First-principles data

HSE predicts that Bi4Te4SeS [P2/m] (cell parameters taken from Sn4Te4SeS) has a calculated lowest direct band-gap energy E_dir of 0.458 eV. AM05 predicts that RhNi3 [I4/mmm] has a volume per atom of 11 Å3/atom.